* tetragonal LiSr₄TaNb₂O₁₂ (space group I4/mmm): DFT (r2SCAN) (remark: doubtful: the cell and its end members may not have kept one structure) formation energy referenced to the Im3̄m phases of LiSr₄Ta₃O₁₂ and LiSr₄Nb₃O₁₂ -0.282 meV per atom
* tetragonal LiSr₄Ta₂NbO₁₂ (space group I4/mmm): DFT (LDA) (remark: doubtful: it includes the strain energy of another functional's geometry) formation energy referenced to the Im3̄m phases of LiSr₄Ta₃O₁₂ and LiSr₄Nb₃O₁₂ -0.212 meV per atom